Relaxed structures from a DFT study of interstitial Ti in YAl3N4 (Cm)

They can include metastable forms and reference structures, such as a clean host or a free molecule. Learned potentials proposed many of the starting structures, and made any amorphous part.

A periodic cell (Al27N36TiY9, charge -4, net moment 2 μB), relaxed in HSE06 with forces of up to 0.14 eV/Å left:
73
Lattice="0 -9.8123 0 9.1326 0 5.0285 -8.6343 -4.9061 5.0669" pbc="T T T"
Y 0.043 -9.517 0.03
Y 0.081 -3.087 0.109
N -0.111 -1.321 1.372
N 0.337 -7.912 1.485
N 0.303 -4.741 1.554
Al 2.428 -8.028 1.7
Al 2.181 -3.972 1.997
Al 1.511 -1.459 2.264
Al -1.524 -11.327 2.543
Al -1.305 -8.14 2.589
Al -1.367 -4.787 2.569
Ti 0.938 -6.35 2.863
N 4.813 -8.275 3.433
N 4.834 -1.719 3.403
N -1.329 -6.459 3.538
N 4.896 -4.991 3.458
N -1.373 -3.145 3.526
N -4.654 -9.936 3.58
N -1.465 -9.736 3.597
N -4.688 -6.606 3.717
N -4.597 -3.492 3.655
N 7.232 -9.816 4.03
Al -5.36 -11.608 4.105
N 1.015 -11.271 4.148
N 7.335 -6.603 4.082
N 7.283 -3.333 4.088
Al -5.409 -8.312 4.214
Al -5.5 -5.008 4.302
Al 6.353 -8.191 4.517
N 0.764 -8.035 4.472
Al 6.409 -4.975 4.536
Al 6.388 -1.665 4.499
N 0.784 -4.948 4.559
Y 2.95 -8.167 4.735
Y 3.018 -4.996 4.721
Al 0.191 -3.213 4.673
Al 0.101 -9.72 4.76
Y 3.127 -1.733 4.825
Y -8.461 -11.21 5.041
Y -2.928 -13.082 5.147
Y -2.956 -6.703 5.089
Al 0.035 -6.513 5.128
Y -3.094 -9.899 5.21
N -4.947 -11.809 5.895
N -4.892 -8.492 5.987
N 3.311 -9.841 6.103
N 3.311 -6.61 6.204
N 3.303 -3.374 6.169
N -2.505 -5.01 6.344
N -2.258 -8.246 6.393
N -5.73 -4.98 6.428
N 5.968 -1.683 6.41
N -2.362 -11.484 6.464
N 6.084 -8.195 6.457
N 6.097 -4.955 6.459
N 0.092 -13.082 6.705
N 0.178 -9.876 6.759
Al 5.031 -9.833 6.873
Al 5.035 -3.389 6.913
N 0.087 -6.553 6.985
Al 5.041 -6.578 6.952
Al -0.77 -11.47 7.277
Al -0.727 -8.264 7.328
Al -0.871 -4.899 7.263
Al 1.988 -9.873 7.427
Al 1.904 -3.363 7.408
Al -3.935 -11.522 7.511
Al -3.755 -8.288 7.517
Al 1.956 -6.592 7.511
Al -3.932 -4.995 7.529
N 2.069 -11.552 8.392
N 2.015 -8.266 8.497
N 1.991 -4.957 8.489

A periodic cell (Al27N36TiY9, charge +2), relaxed in HSE06 with forces of up to 0.17 eV/Å left:
73
Lattice="0 -9.8123 0 9.1326 0 5.0285 -8.6343 -4.9061 5.0669" pbc="T T T"
N 0.145 -1.639 1.281
N 0.182 -8.123 1.492
N 0.183 -4.965 1.483
Al 1.852 -1.637 2.043
Al 2.049 -8.261 2.07
Al 2.051 -4.825 2.068
Al -1.606 -8.363 2.208
Al -1.607 -4.726 2.204
Al -1.338 -1.639 2.417
N -1.707 -6.543 2.798
Ti 0.156 -6.541 2.857
N 4.712 -8.199 3.306
N 4.71 -4.89 3.305
N -1.246 -9.792 3.377
N -1.246 -3.299 3.376
N 4.755 -1.638 3.441
N -4.606 -9.831 3.948
N -4.545 -6.539 3.949
N -4.607 -3.25 3.948
N 1.224 -1.635 3.894
N 1.358 -8.087 3.972
N 1.356 -4.996 3.969
Al 6.312 -8.197 4.339
Al 6.311 -4.886 4.339
Al -5.519 -11.448 4.45
Al 0.387 -9.774 4.428
Al 0.387 -3.31 4.427
Al -5.437 -8.175 4.47
Al -5.439 -4.908 4.469
Al 6.357 -1.635 4.478
Y -2.476 -6.544 4.928
Y -2.688 -9.799 5.047
Y -2.689 -3.29 5.046
Y 3.16 -1.637 4.961
Y -8.559 -14.665 5.083
Y -8.561 -8.232 5.079
Y 3.373 -8.211 5.054
Al 0.788 -6.543 5.129
Y 3.372 -4.875 5.054
N -2.528 -11.451 6.347
N 5.857 -8.277 6.307
N -2.497 -8.119 6.348
N -2.497 -4.97 6.349
N 5.855 -4.807 6.306
N 3.304 -9.869 6.355
N 3.313 -6.544 6.372
N 3.303 -3.218 6.354
N -5.817 -11.449 6.511
N 0.113 -9.793 6.484
N -5.766 -8.136 6.494
N -5.768 -4.948 6.493
N 0.112 -3.293 6.484
N 6.029 -1.636 6.487
N 0.206 -6.543 6.864
Al -0.833 -11.448 7.091
Al 4.992 -9.891 7.095
Al 5.141 -6.541 7.113
Al 4.991 -3.193 7.095
Al -0.84 -8.186 7.191
Al -0.839 -4.899 7.191
Al -4.01 -11.451 7.448
Al 1.872 -9.817 7.489
Al -3.977 -8.119 7.456
Al -3.978 -4.97 7.456
Al 1.871 -3.272 7.488
Al 2.004 -6.546 7.67
N 1.975 -11.45 8.495
N 2.073 -8.218 8.542
N 2.067 -4.871 8.542
N -1.371 -14.7 9.037
N -1.428 -11.447 8.969
N -1.375 -8.194 9.035
Y 0.476 -11.45 10.049

A periodic cell (Al27N36TiY9, net moment 2 μB), relaxed in HSE06 with forces of up to 0.10 eV/Å left:
73
Lattice="0 -9.8123 0 9.1326 0 5.0285 -8.6343 -4.9061 5.0669" pbc="T T T"
N 0.168 -1.632 1.287
N 0.343 -8.105 1.43
N 0.338 -4.972 1.434
Al 2.219 -8.275 1.617
Al 2.259 -4.793 1.765
Al 1.876 -1.643 2.042
Al -1.339 -1.638 2.413
Al -1.294 -8.203 2.481
Al -1.29 -4.879 2.492
Ti 0.966 -6.517 2.784
N -1.222 -9.845 3.407
N 4.709 -8.195 3.36
N 4.753 -4.886 3.375
N -1.236 -3.23 3.417
N 4.742 -1.64 3.412
N -1.181 -6.555 3.465
N -4.65 -6.538 3.796
N -4.6 -3.302 3.84
N -4.588 -9.792 3.856
N 1.295 -1.644 3.944
N 7.178 -9.787 3.987
N 7.19 -6.546 3.966
N 7.2 -3.298 4.008
Al -5.475 -11.453 4.249
Al -5.487 -8.161 4.327
Al -5.494 -4.928 4.316
N 0.957 -8.091 4.384
Al 6.294 -8.166 4.462
N 0.852 -5.013 4.469
Al 6.307 -4.916 4.483
Al 6.336 -1.64 4.474
Al 0.332 -9.821 4.551
Al 0.306 -3.27 4.574
Y 3.015 -4.943 4.81
Y 3.073 -8.132 4.885
Y -2.71 -9.811 5.03
Y 9.125 -9.753 5.029
Y -2.807 -6.543 4.976
Y -2.732 -3.275 5.027
Y 3.238 -1.638 5.021
Y -8.605 -8.239 5.078
Al 0.172 -6.571 5.08
N -5.704 -11.478 6.207
N 3.348 -9.749 6.291
N -5.656 -8.058 6.349
N -2.507 -8.147 6.341
N 3.323 -6.521 6.273
N -2.521 -4.939 6.339
N 3.335 -3.345 6.277
N -2.564 -11.449 6.361
N -5.671 -5.016 6.383
N 6.008 -1.638 6.446
N 6.085 -8.165 6.465
N 6.098 -4.919 6.481
N 0.048 -13.035 6.609
N 0.052 -9.853 6.585
N 0.03 -6.561 6.915
Al 5.069 -9.776 7.029
Al 5.053 -6.53 6.991
Al 5.057 -3.32 7.017
Al -0.898 -11.447 7.171
Al -0.888 -8.222 7.239
Al -0.885 -4.875 7.213
Al 1.865 -9.796 7.419
Al 1.863 -3.289 7.419
Al -4.022 -11.44 7.492
Al -3.937 -8.151 7.494
Al 1.909 -6.541 7.517
Al -3.943 -4.941 7.497
N 2.015 -11.441 8.373
N 1.997 -8.201 8.474
N 1.982 -4.886 8.486
Y 0.537 -11.446 9.996

A periodic cell (Al27N36TiY9), relaxed in HSE06 with forces of up to 0.12 eV/Å left:
73
Lattice="0 -9.8123 0 9.1326 0 5.0285 -8.6343 -4.9061 5.0669" pbc="T T T"
Y 0.031 -9.748 0.047
Y 0.028 -3.337 0.043
N 0.179 -1.638 1.299
N 0.331 -8.042 1.449
N 0.325 -5.041 1.445
Al 2.287 -8.211 1.742
Al 2.294 -4.866 1.725
Al 1.896 -1.633 2.048
Al -1.346 -1.641 2.418
Al -1.316 -8.189 2.499
Al -1.326 -4.901 2.495
Ti 0.915 -6.532 2.842
N -1.228 -9.851 3.407
N 4.762 -8.197 3.377
N 4.757 -4.895 3.379
N -1.23 -3.243 3.409
N 4.76 -1.638 3.413
N -1.247 -6.545 3.507
N -4.579 -9.771 3.812
N -4.697 -6.536 3.779
N -4.581 -3.308 3.812
N 1.297 -1.64 3.946
N 7.217 -9.78 4.02
N 7.215 -3.307 4.019
Al -5.448 -11.446 4.187
Al -5.501 -8.171 4.313
Al -5.504 -4.907 4.317
N 0.849 -8.048 4.437
N 0.841 -5.045 4.439
Al 6.318 -8.161 4.485
Al 6.318 -4.928 4.481
Al 6.357 -1.637 4.479
Al 0.314 -9.809 4.567
Al 0.309 -3.281 4.569
Y 3.024 -8.132 4.802
Y 3.02 -4.949 4.808
Y -2.725 -9.812 5.031
Y -2.881 -6.546 5.002
Y -2.731 -3.277 5.033
Y 3.248 -1.64 5.017
Al 0.077 -6.55 5.124
N -5.657 -11.449 6.099
N 3.302 -6.539 6.243
N 3.346 -9.727 6.251
N -2.503 -4.94 6.347
N 3.343 -3.36 6.254
N -2.553 -11.45 6.364
N -2.501 -8.152 6.351
N -5.663 -8.082 6.364
N -5.668 -4.993 6.373
N 6.01 -1.636 6.438
N 6.092 -8.156 6.47
N 6.087 -4.931 6.468
N 0.055 -13.043 6.592
N 0.054 -9.859 6.589
Al 5.067 -9.755 7
N 0.029 -6.543 6.955
Al 5.03 -6.543 6.979
Al 5.065 -3.329 7
Al -0.89 -11.45 7.17
Al -0.876 -8.225 7.246
Al -0.878 -4.865 7.245
Al 1.872 -9.79 7.389
Al 1.871 -3.293 7.393
Al -4.027 -11.452 7.488
Al -3.925 -8.158 7.509
Al 1.911 -6.544 7.521
Al -3.926 -4.931 7.506
N 2.04 -11.445 8.316
N 1.973 -8.216 8.485
N 1.972 -4.87 8.485
N -1.402 -11.452 9.042
Y 0.6 -11.447 9.97

A periodic cell (Al27N36TiY9, charge -2), relaxed in HSE06:
73
Lattice="0 -9.8123 0 9.1326 0 5.0285 -8.6343 -4.9061 5.0669" pbc="T T T"
N 0.162 -1.642 1.299
N 0.362 -8.098 1.533
N 0.364 -4.993 1.532
Al 2.275 -8.225 1.725
Al 2.279 -4.86 1.726
Al 1.864 -1.639 2.035
Al -1.334 -1.639 2.409
Al -1.279 -8.207 2.503
Al -1.281 -4.879 2.5
Ti 0.902 -6.538 2.781
N -1.251 -9.862 3.434
N 4.779 -8.22 3.387
N 4.78 -4.87 3.388
N -1.249 -3.227 3.433
N 4.739 -1.639 3.418
N -1.214 -6.543 3.492
N -4.579 -9.767 3.804
N -4.648 -6.54 3.776
N -4.579 -3.313 3.806
N 7.201 -9.814 4.011
N 7.193 -6.544 3.963
N 7.202 -3.272 4.005
N 1.292 -1.637 3.963
Al -5.466 -11.446 4.174
Al -5.49 -8.16 4.308
Al -5.494 -4.922 4.309
Al 6.352 -8.174 4.477
N 0.85 -8.083 4.503
N 0.851 -5.008 4.5
Al 6.353 -4.914 4.477
Al 6.353 -1.638 4.479
Al 0.297 -9.821 4.585
Al 0.298 -3.267 4.583
Y 3.021 -8.119 4.786
Y 3.022 -4.962 4.787
Y -2.748 -13.083 5.045
Y -2.747 -9.819 5.045
Y -2.832 -6.546 4.987
Y 3.236 -1.636 5.034
Y -8.59 -14.604 5.073
Y -8.59 -8.298 5.069
Al 0.137 -6.545 5.114
N -5.661 -11.449 6.062
N 3.33 -6.541 6.239
N 3.339 -9.717 6.254
N -5.654 -8.078 6.348
N -2.51 -8.148 6.346
N -5.66 -5.009 6.35
N -2.512 -4.943 6.346
N 3.336 -3.364 6.26
N -2.596 -11.452 6.382
N 5.993 -1.637 6.439
N 6.106 -8.163 6.472
N 6.105 -4.922 6.473
N 0.027 -13.032 6.606
N 0.026 -9.868 6.603
N 0.022 -6.542 6.944
Al 5.062 -9.749 6.996
Al 5.056 -6.542 6.97
Al 5.06 -3.333 6.998
Al -0.927 -11.451 7.186
Al -0.885 -8.217 7.241
Al -0.885 -4.869 7.245
Al 1.857 -9.78 7.41
Al 1.854 -3.3 7.418
Al -4.097 -11.451 7.516
Al -3.935 -8.152 7.507
Al 1.919 -6.543 7.497
Al -3.938 -4.938 7.507
N 2.045 -11.439 8.29
N 2.005 -8.179 8.455
N 2.004 -4.907 8.454
Y 0.564 -11.447 9.92

A periodic cell (Al27N36TiY9, charge -3, net moment 3 μB), relaxed in HSE06 with forces of up to 0.12 eV/Å left:
73
Lattice="0 -9.8123 0 9.1326 0 5.0285 -8.6343 -4.9061 5.0669" pbc="T T T"
Y 0.05 -9.564 0.04
Y 0.056 -3.131 0.08
N -0.041 -1.395 1.383
N 0.334 -7.946 1.481
N 0.333 -4.769 1.539
Al 2.424 -8.049 1.709
Al 2.149 -4.007 1.991
Al 1.55 -1.421 2.315
Al -1.494 -11.345 2.54
Al -1.325 -8.158 2.577
Al -1.365 -4.789 2.559
Ti 0.9 -6.397 2.857
N 4.807 -8.264 3.438
N 4.855 -4.97 3.43
N 4.826 -1.705 3.413
N -1.302 -6.459 3.517
N -1.35 -3.16 3.52
N -4.655 -9.935 3.592
N -1.458 -9.75 3.591
N -4.678 -6.608 3.724
N -4.593 -3.491 3.661
N 7.234 -9.809 4.035
Al -5.367 -11.609 4.113
N 7.316 -6.588 4.062
N 7.271 -3.324 4.069
N 1.034 -11.25 4.163
Al -5.414 -8.311 4.203
Al -5.495 -5.01 4.296
Al 6.351 -8.185 4.519
N 0.771 -8.024 4.467
Al 6.386 -4.967 4.511
N 0.838 -4.94 4.496
Al 6.382 -1.656 4.5
Al 0.215 -3.206 4.663
Al 0.102 -9.709 4.764
Y 2.953 -8.175 4.755
Y 3.035 -4.998 4.765
Y 3.139 -1.721 4.86
Y -8.479 -11.262 5.034
Y -2.915 -13.068 5.137
Y -2.928 -6.671 5.069
Al 0.062 -6.49 5.122
Y -3.095 -9.888 5.213
N -4.972 -11.815 5.91
N -4.985 -8.481 6.011
N 3.319 -9.83 6.13
N 3.317 -6.606 6.215
N 3.31 -3.375 6.187
N -2.512 -4.992 6.347
N -2.293 -8.226 6.385
N 6.101 -4.951 6.444
N 5.988 -1.681 6.416
N -2.365 -11.472 6.456
N 6.089 -8.192 6.462
N -5.746 -5.004 6.469
N 0.094 -13.081 6.685
N 0.167 -9.859 6.756
Al 5.044 -9.832 6.887
Al 5.048 -3.383 6.919
Al 5.052 -6.578 6.958
N 0.076 -6.534 6.975
Al -0.768 -11.464 7.261
Al -0.747 -8.25 7.303
Al -0.878 -4.885 7.266
Al 1.976 -9.871 7.432
Al 1.898 -3.365 7.414
Al -3.926 -11.528 7.505
Al -3.773 -8.252 7.51
Al 1.946 -6.592 7.512
Al -3.935 -4.986 7.535
N 2.06 -11.554 8.395
N 2.008 -8.259 8.498
N 1.994 -4.96 8.492

A periodic cell (Al27N36TiY9, charge -3, net moment 1 μB), relaxed in HSE06 with forces of up to 0.19 eV/Å left:
73
Lattice="0 -9.8123 0 9.1326 0 5.0285 -8.6343 -4.9061 5.0669" pbc="T T T"
Y 0.035 -9.506 0.049
Y 0.08 -3.061 0.133
N -0.079 -1.307 1.379
N 0.305 -7.828 1.459
N 0.29 -4.773 1.531
Al 2.455 -8.002 1.712
Al 2.195 -4.051 1.991
Al 1.542 -1.466 2.274
Al -1.507 -11.322 2.544
Al -1.345 -8.12 2.578
Al -1.394 -4.801 2.558
Ti 0.896 -6.36 2.92
N 4.804 -8.26 3.432
N 4.839 -1.719 3.408
N 4.891 -4.991 3.457
N -1.351 -3.154 3.506
N -4.655 -9.938 3.581
N -1.453 -9.722 3.582
N -1.358 -6.458 3.555
N -4.718 -6.61 3.718
N -4.599 -3.495 3.657
N 7.237 -9.812 4.037
Al -5.354 -11.61 4.106
N 1.029 -11.263 4.147
N 7.341 -6.606 4.064
N 7.298 -3.345 4.096
Al -5.416 -8.323 4.221
Al -5.512 -5.004 4.3
N 0.77 -8.001 4.431
Al 6.348 -8.188 4.515
N 0.781 -4.992 4.5
Al 6.406 -4.979 4.535
Al 6.392 -1.669 4.503
Al 0.11 -9.706 4.747
Y 3.029 -5.009 4.738
Al 0.209 -3.225 4.655
Y 2.957 -8.177 4.753
Y 3.134 -1.728 4.842
Y -8.465 -11.177 5.013
Y -2.911 -13.08 5.132
Y -2.993 -6.695 5.103
Al -0.028 -6.524 5.149
Y -3.082 -9.891 5.2
N -4.939 -11.803 5.902
N -4.898 -8.496 5.998
N 3.323 -9.836 6.11
N 3.299 -6.619 6.21
N 3.304 -3.388 6.167
N -2.346 -11.479 6.445
N -2.251 -8.238 6.389
N -2.506 -5.002 6.351
N 5.982 -1.686 6.413
N 6.077 -8.191 6.454
N -5.743 -4.969 6.462
N 6.085 -4.962 6.455
N 0.104 -13.094 6.68
N 0.189 -9.869 6.745
Al 5.043 -9.836 6.878
Al 5.038 -3.389 6.914
N 0.086 -6.552 6.993
Al 5.031 -6.581 6.96
Al -0.753 -11.473 7.25
Al -0.723 -8.271 7.335
Al -0.872 -4.895 7.271
Al 1.995 -9.879 7.422
Al 1.905 -3.375 7.405
Al -3.894 -11.517 7.502
Al -3.742 -8.284 7.516
Al 1.951 -6.6 7.528
Al -3.934 -4.99 7.537
N 2.072 -11.565 8.388
N 1.999 -8.288 8.519
N 1.973 -4.958 8.505

A periodic cell (Al27N36TiY9, charge +1, net moment 1 μB), relaxed in HSE06 with forces of up to 0.16 eV/Å left:
73
Lattice="0 -9.8123 0 9.1326 0 5.0285 -8.6343 -4.9061 5.0669" pbc="T T T"
N 0.145 -1.637 1.271
N 0.179 -8.113 1.475
N 0.182 -4.969 1.468
Al 1.847 -1.636 2.04
Al 2.04 -8.252 2.078
Al 2.042 -4.831 2.076
Al -1.613 -8.354 2.186
Al -1.613 -4.734 2.187
Al -1.337 -1.639 2.411
N -1.829 -6.544 2.703
Ti 0.157 -6.539 2.902
N 4.701 -8.2 3.307
N 4.698 -4.889 3.306
N -1.244 -9.792 3.36
N -1.244 -3.298 3.362
N 4.752 -1.638 3.442
N -4.595 -9.837 3.948
N -4.597 -3.246 3.947
N 1.216 -1.634 3.888
N 1.374 -8.092 3.977
N -4.542 -6.54 3.965
N 1.372 -4.991 3.974
Al 6.301 -8.208 4.338
Al 6.298 -4.875 4.339
Al 0.39 -9.755 4.416
Al 0.39 -3.328 4.417
Al -5.519 -11.448 4.461
Al -5.42 -8.172 4.475
Al -5.422 -4.911 4.475
Al 6.356 -1.635 4.477
Y -2.433 -6.544 4.903
Y -2.674 -9.791 5.04
Y 9.075 -6.543 4.997
Y -2.676 -3.297 5.041
Y 3.15 -1.639 4.953
Y -8.551 -14.66 5.072
Y -8.555 -8.233 5.067
Y 3.374 -8.195 5.079
Al 0.657 -6.545 5.15
Y 3.372 -4.894 5.079
N -2.532 -11.45 6.338
N 5.849 -8.327 6.278
N 5.849 -4.759 6.279
N 3.293 -9.88 6.356
N -2.498 -8.117 6.352
N 3.394 -6.545 6.412
N -2.498 -4.971 6.353
N 3.292 -3.21 6.356
N -5.807 -11.448 6.507
N 0.109 -9.794 6.49
N -5.77 -8.138 6.5
N -5.773 -4.945 6.499
N 0.11 -3.291 6.49
N 6.027 -1.637 6.484
N 0.248 -6.544 6.941
Al -0.839 -11.449 7.091
Al 4.989 -9.898 7.086
Al 5.239 -6.542 7.135
Al 4.988 -3.188 7.085
Al -0.836 -8.177 7.191
Al -0.836 -4.908 7.191
Al -4.011 -11.451 7.447
Al 1.871 -9.825 7.497
Al -3.98 -8.119 7.454
Al -3.981 -4.97 7.454
Al 1.87 -3.268 7.497
Al 2.051 -6.547 7.677
N 1.967 -11.452 8.514
N 2.094 -8.229 8.548
N 2.09 -4.865 8.548
N -1.453 -11.447 8.96
N -1.376 -8.192 9.032
N -1.372 -4.891 9.033

A periodic cell (Al27N36TiY9, charge -2), relaxed in HSE06 with forces of up to 0.12 eV/Å left:
73
Lattice="0 -9.8123 0 9.1326 0 5.0285 -8.6343 -4.9061 5.0669" pbc="T T T"
N 0.285 -4.966 1.377
N 0.28 -1.589 1.369
N -0.01 -8.187 1.491
N 2.825 -6.701 2.443
Al 1.846 -4.967 2.409
N 2.808 -3.273 2.369
Al 1.839 -1.583 2.405
N 2.821 -9.666 2.456
Al 1.515 -8.185 2.513
Al -1.258 -4.935 2.455
Al -1.257 -1.615 2.455
Al -1.444 -8.185 2.588
Al 4.764 -9.801 2.737
Al 4.772 -6.563 2.74
Al 4.679 -3.278 2.699
N -1.16 -3.277 3.349
N -4.618 -9.723 3.544
N -1.417 -6.495 3.549
N -1.419 -9.871 3.554
N 5.066 -8.183 3.637
N -4.602 -6.611 3.559
N 4.988 -4.918 3.619
N 4.997 -1.636 3.61
N -4.492 -3.26 3.822
Al -5.563 -11.328 3.871
Al -5.558 -5.015 3.878
N 1.114 -11.402 4.188
N 1.123 -4.96 4.193
N 0.928 -8.179 4.266
Al 6.598 -4.904 4.531
Al 0.359 -3.275 4.505
Al 6.601 -1.639 4.531
Al 0.147 -9.835 4.631
Al 6.637 -8.178 4.575
Al 0.148 -6.524 4.628
Y 3.156 -8.18 4.706
Y 3.24 -4.946 4.941
Y 3.236 -1.611 4.916
Y -8.214 -11.54 5.101
Y -3.045 -9.828 5.094
Y -8.293 -8.186 5.086
Y -3.029 -6.532 5.103
Y -8.207 -4.825 5.097
Y -2.495 -3.269 5.088
Ti -5.277 -13.069 5.771
N 3.389 -9.704 6.229
N 3.397 -6.676 6.257
N 3.457 -3.27 6.27
N -2.629 -11.45 6.443
N -2.675 -8.187 6.426
N -2.634 -4.9 6.442
N 6.182 -4.884 6.441
N -0.074 -3.272 6.438
N 6.183 -1.656 6.442
N -0.095 -9.811 6.531
N 6.127 -8.177 6.46
N -0.105 -6.543 6.529
Al 5.231 -9.859 6.852
Al 5.245 -6.494 6.864
Al 5.202 -3.267 6.998
Al -0.882 -11.438 7.202
Al 1.691 -9.814 7.181
Al -0.947 -8.181 7.168
Al 1.68 -6.546 7.185
Al -0.886 -4.911 7.203
Al 1.774 -3.271 7.2
N 1.893 -11.429 8.044
Al 3.661 -8.159 8.02
N 1.897 -4.928 8.036
N 1.848 -8.178 8.133
N -1.138 -11.443 9.094
N -1.157 -8.179 9.088
N -1.134 -4.91 9.094

A periodic cell (Al27N36TiY9, charge -2), relaxed in HSE06:
73
Lattice="0 -9.8123 0 9.1326 0 5.0285 -8.6343 -4.9061 5.0669" pbc="T T T"
N 0.287 -4.968 1.369
N 0.282 -1.583 1.365
N 0.018 -8.185 1.479
Al 1.837 -4.964 2.416
Al -1.256 -4.936 2.449
N 2.809 -3.272 2.375
Al -1.257 -1.612 2.449
Al 1.832 -1.583 2.411
N 2.829 -9.682 2.503
Al 1.525 -8.183 2.525
N 2.831 -6.681 2.493
Al -1.43 -8.184 2.583
Al 4.683 -3.276 2.697
Al 4.771 -9.803 2.755
Al 4.776 -6.557 2.758
N -1.148 -3.275 3.337
N -1.418 -6.495 3.545
N -1.422 -9.868 3.55
N -4.624 -9.737 3.557
N 5.063 -8.181 3.65
N -4.609 -6.602 3.57
N 4.998 -4.909 3.617
N 5.006 -1.641 3.608
N -4.473 -3.271 3.763
Al -5.547 -11.377 3.877
Al -5.545 -4.97 3.881
N 1.106 -11.402 4.193
N 1.112 -4.958 4.197
N 0.922 -8.178 4.269
Al 6.601 -4.902 4.529
Al 0.354 -3.274 4.509
Al 6.604 -1.641 4.528
Al 0.144 -9.837 4.633
Al 6.629 -8.179 4.581
Al 0.145 -6.522 4.63
Y 3.154 -8.182 4.715
Y 3.236 -4.953 4.927
Y 3.233 -1.604 4.904
Y -2.521 -3.268 5.03
Y -8.229 -11.529 5.086
Y -3.047 -9.831 5.1
Y -8.282 -8.183 5.085
Y -3.032 -6.53 5.106
Y -8.222 -4.836 5.083
Ti -5.24 -13.073 5.859
N 3.39 -9.707 6.234
N 3.447 -3.271 6.234
N 3.398 -6.672 6.258
N -2.652 -11.477 6.432
N -2.67 -8.186 6.424
N -2.657 -4.874 6.429
N 6.187 -4.888 6.431
N -0.075 -3.271 6.438
N 6.187 -1.655 6.433
N -0.1 -9.82 6.533
N 6.133 -8.178 6.469
N -0.11 -6.535 6.531
Al 5.23 -9.865 6.862
Al 5.243 -6.489 6.872
Al 5.195 -3.271 6.969
Al -0.899 -11.451 7.191
Al 1.694 -9.824 7.187
Al -0.942 -8.181 7.171
Al 1.684 -6.536 7.19
Al -0.902 -4.9 7.191
Al 1.777 -3.271 7.186
Al 3.66 -8.162 8.023
N 1.904 -4.918 8.043
N 1.902 -11.44 8.052
N 1.844 -8.178 8.129
N -1.147 -11.447 9.085
N -1.148 -8.179 9.091
N -1.143 -4.906 9.085

A periodic cell (Al27N36TiY9, charge -4), relaxed in HSE06 with forces of up to 0.25 eV/Å left:
73
Lattice="0 -9.8123 0 9.1326 0 5.0285 -8.6343 -4.9061 5.0669" pbc="T T T"
Y 0.027 -3.501 0.134
N 0.269 -1.571 1.167
Al -1.918 -8.199 1.798
Al 2.803 -8.141 1.828
N 0.884 -8.04 1.764
N 0.861 -5.029 1.759
Al -1.886 -4.92 1.816
Al 2.079 -1.429 1.844
Al 2.77 -4.941 1.964
Al -1.469 -1.622 2.049
N -1.478 -6.567 2.539
N -1.29 -3.351 2.743
N -1.386 -9.725 2.835
Ti 0.566 -6.503 2.961
Al 0.364 -9.193 3.216
N 4.435 -8.263 3.223
N 4.564 -4.826 3.202
Al 0.513 -3.861 3.346
N 4.586 -1.66 3.445
N 1.788 -10.245 3.467
N -4.365 -6.577 3.814
N -4.386 -9.795 3.883
N 6.617 -6.586 3.87
N -4.279 -3.297 3.886
N 6.945 -9.869 4.129
N 7.01 -3.205 4.152
Al -5.183 -11.467 4.448
Al -5.167 -4.939 4.401
Al 6.047 -8.258 4.455
Al -5.239 -8.154 4.483
Al 6.191 -4.866 4.457
Al 6.104 -1.648 4.541
N 0.367 -7.948 4.604
N 0.025 -5.173 4.619
Y -2.018 -6.579 4.785
Y 2.797 -1.752 4.843
Y -2.371 -9.798 4.896
Y 2.781 -8.428 4.853
Y -2.172 -3.416 4.868
Y 9.12 -9.559 5.021
Y 3.133 -4.873 4.961
Y 8.895 -6.549 5.112
Al 0.801 -6.503 5.642
N -2.166 -11.514 6.174
N -5.394 -4.951 6.231
N -5.107 -11.423 6.289
N -2.36 -8.163 6.323
N 5.383 -8.22 6.268
N 2.737 -6.611 6.263
N -2.403 -5.005 6.335
N 5.386 -4.945 6.254
N 3.053 -9.976 6.366
N -5.487 -8.044 6.362
N 3.103 -3.264 6.409
N 5.791 -1.645 6.43
Al 4.784 -9.888 7.02
Al 4.677 -6.606 6.978
Al 4.84 -3.234 7.038
N 0.093 -6.555 7.348
Al -3.877 -8.051 7.389
Al -3.903 -5.044 7.402
Al -3.575 -11.468 7.5
Al -0.827 -11.496 7.455
Al -0.888 -8.23 7.495
Al -0.929 -4.912 7.472
N 0.085 -13.123 7.626
N 0.071 -9.865 7.642
Al 1.935 -13.077 7.814
Al 1.921 -9.904 7.832
Al 1.917 -6.579 7.957
N 2.213 -8.233 8.749
N 2.253 -4.919 8.727
N 2.216 -11.498 8.847
